According to HSE06 on r²SCAN geometries, the 36 Ga atoms in a-InGaO (In:Ga = 1:1) (pristine structure from quench run 7) (remark: such values missed their lab check; a learned potential made the glass) has an average magnitude of the ⁷¹Ga quadrupole coupling constant C_Q over all Ga atoms of 17.7 MHz, a ⟨abs(C_Q)⟩ of ⁷¹Ga over the 25 sites with 4 Ga–O bonds each of 17.2 MHz and a ⟨abs(C_Q)⟩ of ⁷¹Ga over the 11 sites with 5 Ga–O bonds each of 18.8 MHz.

At the r2SCAN meta-GGA level, the 24 Ga atoms in amorphous In-Ga-Zn oxide (In:Ga:Zn = 3:2:1) (defect-free, quenched sample 6) (remark: such values missed their lab check; a learned potential made the glass) shows an average magnitude of the ⁷¹Ga quadrupole coupling constant C_Q over all Ga atoms of 15.9 MHz, a ⟨abs(C_Q)⟩ of ⁷¹Ga over the 18 sites with 4 Ga–O bonds each of 15.9 MHz and a ⟨abs(C_Q)⟩ of ⁷¹Ga over the 5 sites with 5 Ga–O bonds each of 14.1 MHz.